Simulation summary

Bi<sub>2</sub>Te (space group P-3m1) by DFT-LDA (remark: doubtful) → density of states within about 0.4 eV of the Fermi energy 0.509 states/eV per atom
PbCdSeTe (space group R3m) by PBE+D3(BJ) → m<sub>h</sub>* (harmonic average over directions) 0.742 m_0
TiMoN<sub>2</sub> (space group P-3m1), +3% axial strain in the [1-100] direction by DFT (PBE) → lattice parameter along the a axis 2.924 Å, lattice parameter c 5.543 Å, mass density 7.088 g cm⁻³, mean nearest-neighbor separation 2.152 Å, shortest N–X distance (X in the first shell) 2.136 Å, largest N–ligand distance in the first coordination shell 2.206 Å
MoNi<sub>2</sub>Sn (space group Fm-3m), under biaxial strain of +1% in the (001) plane by MACE-MPA-0 (machine-learned potential) → volume per atom 14.2 Å3/atom
ScPdZn (space group Cmcm) by r2SCAN+rVV10 → density of states within about 0.2 eV of the Fermi energy 0.558 states/eV per atom
Sn<sub>4</sub>HfGe<sub>3</sub> (space group P3m1) by HSE03 → calculated E<sub>g</sub> 0.37 eV
NbW<sub>3</sub>Se<sub>8</sub> (space group Pmm2), under biaxial strain of -1% in the (010) plane by DFT (r2SCAN) (remark: doubtful) → density of states within about 0.4 eV of the Fermi energy 0.254 states/eV per atom
Pb<sub>3</sub>SnS<sub>4</sub> (space group P4/mmm) by DFT (PBEsol) (remark: doubtful: the k-mesh, or the interpolation on it, may be too coarse) → mean nearest-neighbor separation 2.911 Å, shortest Pb–X distance (X in the first shell) 2.925 Å, largest Pb–ligand distance in the first coordination shell 2.995 Å
CoAl (space group C2/m), spin-polarized, FM by DFT (PBE) → lattice parameter along the a axis 8.475 Å, b-axis lattice constant 3.862 Å, lattice parameter c 4.955 Å, mass density 5.870 g cm⁻³, mean nearest-neighbor separation 2.433 Å, lattice parameter β (conventional cell) 115.9 degrees [observed: CoAl (Pm-3m): density 6.04 g/cm³ (given as specific gravity)]
GdScFe<sub>4</sub> (space group F-43m) by SevenNet-0 (machine-learned potential) → speed of sound (longitudinal, polycrystalline) 4.048 km/s, transverse sound velocity v<sub>t</sub> of the polycrystalline aggregate 1.986 km/s, Debye temperature derived from elastic moduli 268.1 K
MgCdZnTe<sub>3</sub> (space group P3m1) by PET-OMAD-S (machine-learned potential) (remark: without LO-TO splitting) → highest-frequency Γ mode without LO–TO splitting 262 1/cm
FePt<sub>2</sub>Ni (space group P4/mmm) by optB86b-vdW → density of states within about 0.2 eV of the Fermi energy 0.905 states/eV per atom, mean carrier speed at the Fermi energy 3.392 10⁵ m/s, spin polarization P close to the Fermi level -54.07 %, highest spin magnetic moment among all atomic sites 3.103 μB